DFT results

At the GGA-PBEsol level, a free-standing 2D crystal of Mo2VS4Se2 shows an energy of formation of -0.9 eV per atom. At the AM05 level, Nb2SnC MAX phase (remark: doubtful: it includes the strain energy of another functional's geometry) shows an energy of formation of -0.5 eV per atom. At the vdW-DF-cx level, VGeSi in I4mm, tetragonal (remark: doubtful: it includes the strain energy of another functional's geometry) shows an energy of formation of -0.3 eV per atom. According to DFT-LDA, SnGe3Br8 in P-6m2 has an energy of formation of -0.8 eV per atom. At the r2SCAN+rVV10 level, ordered Sn0.25Si0.25Ge0.5 in P3m1, trigonal (remark: doubtful: it includes the strain energy of another functional's geometry) shows an energy of formation of 0.1 eV per atom. At the PBE+U level, MnNiV4O12 in C2, monoclinic shows an energy of formation of -2.2 eV per atom. At the MS2 level, ordered Sn0.5Si0.5O2 in I-4, tetragonal (remark: doubtful: it includes the strain energy of another functional's geometry) shows an energy of formation of -2.0 eV per atom. According to GGA-PBE, Sc2AuGaGe2 in Pmm2, orthorhombic (remark: doubtful: it includes the strain energy of another functional's geometry) has an energy of formation of -0.5 eV per atom.